When palladium substituting for gold (Pd_Au) (site 3 of 3) in NiAu3 (No. 139) (dopant: Pd, 16.7%) is calculated with LDA, the density of states within about 0.4 eV of the Fermi level is 1.329 states/eV per atom.
When Ti2STe3 (No. 6) is calculated with HSE06+D3(BJ), the density of states within about 0.4 eV of the Fermi level is 0.267 states/eV per atom.